Calculated properties

Compound & Symmetry & Theory & Remark & E − E(I4/mmm ordering) [meV per atom] \\
\hline
tetragonal CdPd₅Zn₂ & P4₂/mmc & TM & doubtful: it includes the strain energy of another functional's geometry & -28.46 \\